DFT results

Q: What does ωB97X-D3(BJ) give for gaseous ZnCl2(thf)⁺ (doublet, cation of: dichloro(tetrahydrofuran)zinc)?
A: The Zn-Cl distance (center to ligand) is 2.201 Å, the Zn-O distance is 1.879 Å, the Cl-Zn-Cl angle is 76 degrees and the Cl-Zn-O angle is 142 degrees.

Q: What does rev-vdW-DF2 give for the decomposition step of surface-bound cyclic C(CHCH<sub>2</sub>)CHCHCHCHCH to cyclic C(CHCH)CHCHCHCHCH plus adsorbed H on Mo(110) (remark: not checked against measurements)?
A: The reaction energy (each species adsorbed separately) is -0.29 eV.

Q: What does scalar-relativistic PBE0 give for an isolated neutral O–Cr atom pair (lowest-energy state found, with respect to the isolated atoms) (remark: not checked against measurements)?
A: The interaction energy (0.9 Å apart) is 35.01 eV, the interaction energy (1 Å apart) is 18.84 eV, the interaction energy (1.1 Å apart) is 8.936 eV, the interaction energy (1.2 Å apart) is 2.833 eV, the interaction energy (1.3 Å apart) is -0.957 eV and the interaction energy (1.4 Å apart) is -3.017 eV.

Task: estimate the transition-state theory with Eckart tunneling on PBE0-D3(BJ)//ωB97X-D3(BJ) result for the addition reaction MoOCl<sub>3</sub> + H<sub>2</sub>O → Mo(OH)<sub>2</sub>Cl<sub>3</sub> in the gas phase (remark: not checked against measurements; may be far slower at low pressure).
Answer: log10 of the rate constant in cm³ molecule⁻¹ s⁻¹ (100 °C, high-pressure limit) -23.5, log10 of the rate constant in cm³ molecule⁻¹ s⁻¹ (200 °C, high-pressure limit) -21.7, log10 of the rate constant in cm³ molecule⁻¹ s⁻¹ (300 °C, high-pressure limit) -20.3 and log10 of the rate constant in cm³ molecule⁻¹ s⁻¹ (400 °C, high-pressure limit) -19.3

Task: estimate the hybrid DFT (HSE06) result for Al-doped wurtzite Zn<sub>0.67</sub>Mg<sub>0.33</sub>O with Al on 8.33% of cation sites and charge-compensating vacancies on 4.17% of cation sites (fully relaxed Zn<sub>26</sub>Mg<sub>16</sub>Al<sub>4</sub>O<sub>48</sub> supercell, one special quasi-random structure) (remark: the same calculation in r2SCAN+rVV10 missed its lab check).
Answer: optical permittivity perpendicular to c 3.20 and optical permittivity along c 3.26

Task: estimate the DFT (r2SCAN) result for 3C-SiC (space group F-43m) with 0.926% of the C atoms replaced by P (4.5×10²⁰ cm⁻³) (periodic charge-neutral doping, pristine r2SCAN lattice constants, SOC not included) (remark: not checked against measurements).
Answer: Fermi level above the conduction band edge 0.293 eV

Q: What does a collision-limit estimate on ωB97M-V//PBE0-D3(BJ) give for the gas-phase reaction [InH2(OiPr)]2 → 2 InH2(OiPr) (remark: not checked against measurements)?
A: The log10 of an upper bound on the high-pressure rate constant in s⁻¹ (200 °C) is -3.4, the log10 of an upper bound on the high-pressure rate constant in s⁻¹ (300 °C) is 0.8 and the log10 of an upper bound on the high-pressure rate constant in s⁻¹ (400 °C) is 3.8.

Task: estimate the DD-PBE0 on HSE06 geometries result for an As atom occupying an Al lattice site (As<sub>Al</sub>) in corundum (Al<sub>2</sub>O<sub>3</sub>) (charge +1, spin 1/2, about C3 symmetry, nucleus: O with 3 Al at 1.87 to 1.99 Å and 1 As at 1.93 Å, 1.93 Å from the atom with the most spin, mean of 3 alike) (remark: this charge is never the stable one).
Answer: isotropic ¹⁷O hyperfine coupling a -109 MHz, axial ¹⁷O hyperfine coupling b (A∥ = a + 2b) -25.1 MHz, quadrupole coupling eQVzz/h of ¹⁷O -4.38 MHz and net spin on the atom (in its Voronoi cell) 0.141 electrons

Q: What does B2GP-PLYP-D3(BJ)//ωB97X-D3(BJ) give for the gas-phase ion-pair formation e⁻ + TiCl(OMe) → Ti(OMe)⁺ + Cl⁻ + e⁻ (remark: not checked against measurements)?
A: The thermochemical threshold energy at 0 K is 7.85 eV.

Task: estimate the LAK ΔSCF on r2SCAN geometries result for an O atom (neighbours Zn at 1.99 Å (which has 4 O), In at 2.06 Å (4 O), In at 2.18 Å (5 O), In at 2.44 Å (5 O); 2.7 Å from the defect) at an O vacancy (charge 0; the missing O was bonded to 2 In and 1 Zn; nearest metals Zn at 1.6 Å, In at 1.9 Å, In at 2.3 Å, Zn at 2.7 Å and Zn at 3.1 Å) in a-In-Zn-O (cation ratio In:Zn = 1:3) (remark: not checked against measurements; a learned potential made the glass; it may ionize in a larger cell).
Answer: core-level O 1s binding-energy shift (relative to its element's mean in the defect-free film) -0.19 eV

Task: estimate the DFT (r2SCAN) result for an extra H2O (molecular or dissociated to form two hydroxyls) in amorphous InGaZnO<sub>4</sub> (at a site beside a void where it rests at charge 0 as two hydroxyls, with O bonded to Zn at 2.01 Å, Zn at 2.06 Å, In at 2.20 Å, and O bonded to Ga at 2.02 Å, In at 2.12 Å) (remark: a learned potential made the glass; not checked against measurements, and a related check on crystals missed; one site in one model).
Answer: energy as two hydroxyls less that as the whole molecule -0.22 eV

Task: estimate the DD-RSH-CAM result for Ag at an interstitial site (Ag<sub>i</sub>) in C40 MoSi<sub>2</sub> (remark: a charge may not be stable; a lower state may be missing; a further charge may be stable; this method missed its lab check).
Answer: highest stable charge 1 e and lowest stable charge -1 e

Q: What does a mean-field microkinetic model on rev-vdW-DF2 (worse than guessing on published processes) give for the Ni-terminated Ni<sub>2</sub>Si(100) surface (δ phase, cell edges b < a < c) dosed with Ni(CH<sub>2</sub>CHCH<sub>2</sub>)<sub>2</sub> and then SiH<sub>2</sub>Cl<sub>2</sub> during thermal ALD of Ni<sub>2</sub>Si (doses: 10 Pa for 2 s then 100 Pa for 10 s, with 5 s purges) (remark: this model missed its lab check; growth from the precursor alone may be false; the precursor already loosens a ligand as it lands; the model has no sink for the precursor's carbon, so any that stays limits growth; some by-products' volatility is assumed; by-products leave only because the model's crowding weakens their binding; self-limited growth, off the film's composition, with solid SiC favoured)?
A: The net Ni growth per cycle (100 °C) is 3.2 atoms/nm² and the net Si growth per cycle (100 °C) is 6.0 atoms/nm².

Q: What does ωB97M-V//r2SCAN+rVV10 with a CCSD(T) cluster correction give for the reaction OH* + EtSH → SEt* + H2O (surface group's replacement) on amorphous SiO<sub>2</sub> surface bearing 4.1 OH groups per nm² (1.45 nm² simulation cell) (remark: not checked against measurements; one patch of a glass that a learned potential made)?
A: The activation barrier (from the adsorbed state) is 2.16 eV, the transition-state energy (relative to the separated reactants) is 1.42 eV and the reverse barrier (from the adsorbed products) is 1.10 eV.

Task: estimate the transition-state theory on rev-vdW-DF2//r2SCAN+rVV10 result for HfCl4 adsorbed on a full inhibitor layer of isopropanol (bound by iPrOH → C3H7O* + ½ H2; 4.0 per nm²) on bare W(110) (1.48 nm² cell, gas at 10 Pa) (remark: not checked against measurements; it binds more strongly between the inhibitors; rates may be too high at low temperature; with estimated vibrations).
Answer: log10 of the equilibrium fractional coverage by the intact molecule, ignoring reactions (250 °C) -10.3

Task: estimate the rev-vdW-DF2 result for Rh(CO)<sub>3</sub> adsorbed on the Rh(111) surface precovered with 4.0 × 10^14 O atoms/cm² (periodic surface cell of 1.01 square nanometres) (remark: the layer rearranges into a higher form than its reference, and a lower one may exist; the search may have missed a lower arrangement of the layer).
Answer: shortest bond from adsorbate Rh to surface Rh 2.55 Å, shortest bond from adsorbate C to surface Rh 1.97 Å, longest Rh-C bond length within the adsorbate 2.01 Å, longest C-O bond length within the adsorbate 1.23 Å and Rh-O bond length within the adsorbate 2.21 Å

Q: What does transition-state theory on ωB97M(2)//PBE0-D3(BJ) give for the gas-phase reaction Nb(NtBu)H(NEt2)2 → Nb(NtBu)(NEt2) + HNEt2 (remark: not checked against measurements; the saddle lies below the separated products; a ground state's spin is unsure; the products need a change of spin)?
A: The log10 of the high-pressure rate constant in s⁻¹ (200 °C) is -14.3, the log10 of the high-pressure rate constant in s⁻¹ (300 °C) is -8.2 and the log10 of the high-pressure rate constant in s⁻¹ (400 °C) is -3.9.

Task: estimate the PBEsol ΔSCF on r2SCAN+rVV10 geometries result for a surface Si atom (bonded to 3 Co and 3 Si, and to Cl of the adsorbate; 0.2 Å below the adsorbate-free surface's top heavy atom) beside reacted ClF3 (split into Cl (on Si) and 3 × F (on Si)) on uncovered (111) face of CoSi<sub>2</sub> with a terminal silicon–cobalt–silicon trilayer (surface concentration Γ = 0.91 nm⁻²) (remark: its lab check passed, but had no case like this; other products may be lower).
Answer: core-level Si 2p3/2 binding energy (from the Fermi level, calibrated to one measured line) 100.20 eV and core-level Si 2p3/2 binding-energy shift (relative to the substrate's own line) 0.62 eV

Task: estimate the optB88-vdW//rev-vdW-DF2 result for SiCl adsorbed on IrSi(011) with Si termination (axes b < a < c) (periodic surface cell of 1.57 square nanometres) (remark: not checked against measurements; at best metastable in rev-vdW-DF2).
Answer: mean formation energy per adsorbate (8.9 per nm², against SiH4(g), HCl(g) and H2(g)) -1.51 eV

Q: What does transition-state theory on ωB97M-V//r2SCAN+rVV10 give for methoxo(methyl)bis(methylcyclopentadienyl)hafnium adsorbed on a full inhibitor layer of butylphosphonic acid (bound by BuPO3H2 + OH* → PC4H10O3* + H2O; 3.3 per nm²), less one molecule per cell, on a-HfO<sub>2</sub> with an OH site density of 6.7 sites/nm² (1.19 nm² periodic slab model) (remark: not checked against measurements; one patch of a glass that a learned potential made; with estimated vibrations)?
A: The Arrhenius activation energy of molecular desorption (250 °C) is 1.24 eV, the log10 of the rate constant of molecular desorption in s⁻¹ (150 °C) is 3.9, the log10 of the rate constant of molecular desorption in s⁻¹ (250 °C) is 6.8 and the log10 of the rate constant of molecular desorption in s⁻¹ (350 °C) is 8.7.

Q: What does PBEsol + Boltzmann transport with a constant relaxation time give for BaZn<sub>5</sub> [Cmcm, No. 63] (r2SCAN-optimized geometry, lattice parameters a > b > c) (remark: the same calculation in r2SCAN missed its lab check on Hall coefficients for a constant mean free path)?
A: The ordinary weak-field Hall coefficient at 295 K (negative if electron-like) (field along a) is 7.30 ×10⁻¹⁰ m³/C, the ordinary weak-field Hall coefficient at 295 K (negative if electron-like) (field along b) is 2.49 ×10⁻¹⁰ m³/C, the ordinary weak-field Hall coefficient at 295 K (negative if electron-like) (field along c) is -0.371 ×10⁻¹⁰ m³/C and the ordinary weak-field Hall coefficient at 295 K (negative if electron-like) (averaged over directions) is 3.14 ×10⁻¹⁰ m³/C.

Q: What does PBEsol on r2SCAN+rVV10 geometries give for perovskite CaTiO3 ((111) film at +2% biaxial strain, space group Pc, pseudocubic axes a ≤ b ≤ c) (remark: not checked against measurements)?
A: The mean Born effective charge of Ca along a is 2.45 e, the mean Born effective charge of Ca along b is 2.45 e, the mean Born effective charge of Ca along c is 2.43 e, the mean Born effective charge of Ti along a is 6.75 e, the mean Born effective charge of Ti along b is 6.75 e and the mean Born effective charge of Ti along c is 6.52 e.

Q: What does RPBE//rev-vdW-DF2 give for the reaction cyclo[C(CCH2)CCHCHCH]* → cyclo[C(CCH)CCHCHCH]* + H* on Ni/Si-terminated NiSi(111)?
A: The activation barrier from the adsorbed reactant is 0.92 eV.

Q: What does RPBE on r2SCAN geometries give for an Nb atom occupying an Ru site in amorphous Ru<sub>50</sub>Ta<sub>50</sub> (avg. over sites) (remark: not checked against measurements; a learned potential made the glass; only 2 sites gave a value; sites were chosen for an easy hop of the host's atom)?
A: The binding energy to a neighbouring Ru vacancy (positive if they attract) is 0.07 eV and the barrier to hop into a neighbouring Ru vacancy is 0.32 eV.

Q: What does r2SCAN+rVV10 give for a (11-20)-cut slab of B4 (wurtzite, P63mc) AlN with 10 cationic layers and vacuum on both sides (H<sub>2</sub>O coverage of 1 per 27 Å² on each side) (remark: the same calculation in HSE06 missed its lab check; sensitive to the arrangement of H; the k-mesh can miss a band edge)?
A: The ionisation energy (from the bulk band edge, mean of both faces) is 6.37 eV.

Task: estimate the PBE0-D3(BJ)/SMD//B3LYP-D4 with no outer waters result for the aqueous equilibrium [SiO2(OH)2]²⁻ + HF ⇌ [SiO2F(OH)]²⁻ + H2O (remark: not checked against measurements, and ωB97M-V/SMD's mean absolute error on binding constants is 8.1 log units).
Answer: log10 of the equilibrium constant at 25 °C 10.2

Task: estimate the DFT (r2SCAN) result for an O atom (bonded to 2 In, 1 Ga and 1 Zn; 3.97 Å from the defect) at an O vacancy (charge +2; the missing O was bonded to 4 In; nearest metals In at 2.0 Å, In at 2.3 Å, In at 2.4 Å, In at 2.4 Å and Ga at 3.3 Å) in amorphous InGaZnO_x (In/Ga/Zn molar ratio 3/1/2) (remark: not checked against measurements; a learned potential made the glass; includes a lasting rearrangement of the glass; without the cell's charged background, about 0.2 eV higher per unit of positive charge; with the core hole its sign may differ).
Answer: initial-state O 1s binding-energy shift (relative to its element's mean in the defect-free film) 0.03 eV and initial-state O 1s binding-energy shift (relative to the same atom without the defect) -0.03 eV

Task: estimate the r2SCAN + T-matrix and Boltzmann transport result for a Si atom occupying a Be lattice site (Si<sub>Be</sub>) in bromellite (BeO) (uncharged defects at 1E20/cm3, mean over crystal directions) (remark: this method missed its lab check).
Answer: lattice thermal conductivity at 300 K (with only the defect's mass change) 229 W/(m K) and lattice thermal conductivity at 300 K (with only the defect's force-constant change) 129 W/(m K)

Task: estimate the DFT (LDA) result for monoclinic (P21/c) ZrO2 with La on 6.25% of the cation sites and V on 6.25% of the cation sites (stress-free, one quasi-random Zr28La2V2O64 cell).
Answer: mean static permittivity (at fixed strain) 22.2, lowest principal static permittivity (at fixed strain) 17.7, middle principal static permittivity (at fixed strain) 23.4 and highest principal static permittivity (at fixed strain) 25.7

Task: estimate the transition-state theory on rev-vdW-DF2//r2SCAN+rVV10 (no better than guessing on published processes) result for the initial uptake of tricarbonyl(trimethylenemethane)ruthenium after the inhibitor butanal (100 Pa; a layer with a one-molecule gap in each cell wherever it stays) on bare Ru(0001) versus hydroxylated monoclinic ZrO<sub>2</sub>(-111), with 4.5 bridging OH per nm² (precursor partial pressure 10 Pa) (remark: this method missed its lab check on sticking probabilities; first steps on ideal surfaces, not a film's selectivity; the limits are for a further step that takes 1 s or no time; this approach missed its lab check on selectivity; uptake on Ru(0001) is rough; uptake on ZrO2 is rough).
Answer: lower limit of log10 of the uptake rate on Ru(0001) over that on ZrO2 (150 °C) 3.6, lower limit of log10 of the uptake rate on Ru(0001) over that on ZrO2 (250 °C) 3.2, lower limit of log10 of the uptake rate on Ru(0001) over that on ZrO2 (350 °C) 2.9, upper limit of log10 of the uptake rate on Ru(0001) over that on ZrO2 (150 °C) 9.4, upper limit of log10 of the uptake rate on Ru(0001) over that on ZrO2 (250 °C) 10.2 and upper limit of log10 of the uptake rate on Ru(0001) over that on ZrO2 (350 °C) 8.8

Task: estimate the LAK on r2SCAN geometries result for a Ga atom (bonded to 5 O at 1.87 to 2.16 Å) in amorphous InGaZnO_x (In/Ga/Zn molar ratio 3/1/1) (pristine, quenched model 4) (remark: such values missed their lab check; a learned potential made the glass).
Answer: quadrupole coupling C_Q of ⁷¹Ga -13.8 MHz

Q: What does r2SCAN+rVV10 on rev-vdW-DF2 geometries give for an ordered monolayer of the carboxylic acid C5H10O2 (R-COOH → RCOO* + H*, R = butyl, H* on a surface anion) on bare Cu2O(111) (remark: this kind of calculation missed its lab check; a non-stoichiometric surface may be more stable; at one density or more, not every molecule is bonded to the surface; at one density or more, protons moved, so the layer isn't quite the equation's product; at one density or more, includes a rearrangement of the surface)?
A: The packing density with the lowest energy per molecule (out of 3.23 and 4.84) is 3.23 molecules/nm².